MACE-MPA-0 (machine-learned potential) predicts that a Hf2ZrTaSi2(110) slab in Fmm2 (6.7 Å film) has a surface energy per unit area of 2.0 J m-2.
r2SCAN gives Ba3In2Bi2Sb2 in Cm an atomic volume of 38 Å^3/atom.
PBEsol predicts that UCrO4 in P2_1/c has an E_f of -2.6 eV per atom.
HSE06 gives In_Sn (6-fold site) in LaRh6Sn4 in P-6m2 (25% In) an electronic DOS in a window of about ±0.4 eV centered on the Fermi energy of 0.372 states/eV per atom.
optB88-vdW predicts that Si_Ga (site 3 of 4) in ordered GaSe0.25S0.75 in P-6m2 (1 in 32) (remark: doubtful: it includes the strain energy of another functional's geometry) has an energy of substitution of 1.6 eV.
r2SCAN gives a NbRh2Al(110) slab in P4/mmm (8.1 Å film) a calculated band gap of 0.0 eV.
HSE06 gives Se_Te in TiSnTe4 in I-4 (1 in 32) an energy of substitution of -0.5 eV.
r2SCAN+SOC predicts that a Ca3Pd2Au(110) slab in P4/mmm (4.9 Å film) has an electronic DOS in a window of about ±0.2 eV centered on the Fermi energy of 0.434 states/eV per atom.
MACE-MPA-0 (machine-learned potential) gives Li6TaNbO8 in P-1 an E_f of -2.5 eV per atom.
r2SCAN gives a CaRhCoP2(100) slab in I-4m2 (3.9 Å film) an E_vac − EF of 3.9 eV.
GAM gives Pt_Ge (site 2 of 3) in IrGe4 in P3_121 (1 in 24) (remark: doubtful: it includes the strain energy of another functional's geometry) an energy of substitution of 0.4 eV.
HSE12 gives Sr5CaO6 in C2/m a calculated minimum direct energy gap of 5.403 eV.
HSE06 predicts that N substituting for O (next to 2 Ir) in Y2Ir2O7 in Fd-3m (1 in 28) (remark: doubtful: the run may have ended in a false, metastable or unconverged electronic or spin state) has an energy of substitution of 1.8 eV.
PBEsol predicts that a (110)-oriented film of Au8Ag (about 12 Å thick ({100} on the underlying cubic axes), with Cu for the outermost Au) has an electronic DOS in a window of about ±0.2 eV centered on the Fermi energy of 0.319 states/eV per atom.
EAM (force field) gives PtAg8 in I4/mmm an atomic volume of 17 Å^3/atom.
HSE06 predicts that the (100) surface of BeCd2SeTe2 in I-4m2 (4.2 Å film) has a calculated minimum direct energy gap of 2.492 eV.
LDA gives a Hf2IrSi2(100) slab in Immm (7.5 Å film) (remark: doubtful: it includes the strain energy of another functional's geometry) a surface energy per unit area of 3.0 J m-2.
HSE06 gives an IrB3(11-20) slab in P6_3/mmc (7.3 Å film) (remark: doubtful: it includes the strain energy of another functional's geometry) a surface energy per unit area of 2.1 J m-2.
r2SCAN predicts that a CsCaBr3(100) slab in Cmcm (8.6 Å film) has an ionization potential of 6.1 eV.
optB86b-vdW predicts that Cd substituting for Sn in Ta3Sn in Pm-3n (1 in 8) (remark: doubtful: it includes the strain energy of another functional's geometry) has an energy of substitution of 1.5 eV.
PBEsol predicts that a D0a MoNi3(001) slab (4.4 Å film) has an E_vac − EF of 5.1 eV.
r2SCAN gives Cu_Hg (site 2 of 3) in CdHgSeTe in P1 (1 in 9) a lattice parameter a of 4.475 Å, a b of 8.955 Å, a c lattice constant of 9.946 Å, an average distance from the dopant site to its 4 nearest neighbors of 2.476 Å and a relative change in mean atomic volume of -2.239 %.
r2SCAN+D3(BJ) gives an ultrathin sheet of TiMo2S5Se in Cm (1 layer) an average nearest-neighbor distance ⟨dNN⟩ of 2.408 Å, a thickness t measured between outermost atomic centres of 3.275 Å, a lattice parameter a of 3.237 Å and a b of 16.91 Å.
r2SCAN+SOC gives CaTi2Ir3 in P4/mmm (remark: doubtful) an electronic DOS in a window of about ±0.4 eV centered on the Fermi energy of 0.508 states/eV per atom.